Simulation summary

r2SCAN+D4 gives C2F6Hg2O6Se2 (P-1) (at 1.5 GPa) a calculated bandgap energy of 3.36 eV.

DFT (LDA) predicts that Pd2AgCu2In (P-6m2) (P = 16 GPa) has a calculated bandgap energy of 0.00 eV.

HSEsol gives BaAgAl3 (I4mm) a calculated bandgap energy of 0.00 eV.

DFT (r2SCAN) gives KAuCl4 (P21/c) a calculated bandgap energy of 1.63 eV.

r2SCAN+D4 gives C11H7N (P2_1) (under biaxial strain of +1.5% in the (001) plane) (remark: doubtful: the cell isn't fully relaxed) a calculated bandgap energy of 2.81 eV.

DD-r2SCANH predicts that ScOBr (C2/m) (on the lattice of ScOI) has a calculated bandgap energy of 6.04 eV.

vdW-DF gives kesterite-type Cu2ZnGeTe4 (uniaxial strain ∥ [001]: +1%) a calculated bandgap energy of 0.00 eV.

hybrid DFT (HSE06) predicts that FeIn2SnO6 (R-3) (no spin) (remark: doubtful) has a calculated bandgap energy of 0.24 eV.

M06-SX gives C32H16O6 (P2_1/c) (P = 3 GPa) a calculated bandgap energy of 1.66 eV.

BLYP gives Ba3Al2O6 (I4/mmm) a calculated bandgap energy of 1.83 eV.

r2SCAN+SOC predicts that Fe6GaAl (P4/mmm) has a calculated bandgap energy of 0.00 eV.

DFT (r2SCAN) predicts that MgZn4SSe4 (R3m) has a calculated bandgap energy of 2.04 eV.

HSE06+D3(BJ) predicts that C2P2O6S2 (C2/c) (P = 6 GPa) has a calculated bandgap energy of 2.76 eV.

HSEsol predicts that Ba2CaScTi2O9 (P-3m1) has a calculated bandgap energy of 0.00 eV.

HSE06@PBE gives BeCl2 (Ibam) (in the BeBr2 lattice) a calculated bandgap energy of 7.60 eV.

DD-RSH-CAM predicts that RbAgC2 (P4_2/mmc) has a calculated bandgap energy of 5.23 eV.

DFT (PBEsol) predicts that PbSrCrSnO6 (F-43m) has a calculated bandgap energy of 0.00 eV.

r2SCAN0 gives Hf2CN4 (P-3m1) (under biaxial strain of +2% in the (0001) plane) a calculated bandgap energy of 4.44 eV.

HSE06+D3 gives C6H8B2Te4 (P-1) a calculated bandgap energy of 2.39 eV.

PBEsol+DMFT predicts that La2Co (R-3m) (in the La2Rh lattice) has a calculated bandgap energy of 0.00 eV.

PBEsol+SOC predicts that FeNiGa2 (P4/mmm) has a calculated bandgap energy of 0.00 eV.

GLLB-SC predicts that Ba2MgP2 (Cmc21) has a calculated bandgap energy of 2.19 eV.

hybrid DFT (HSE06) gives ordered TaTe0.25S1.75 (R3m) a calculated bandgap energy of 0.00 eV.

hybrid DFT (HSE06) predicts that InAl3PBi3 (Pmm2) (in the InGa3PBi3 lattice) has a calculated bandgap energy of 0.00 eV.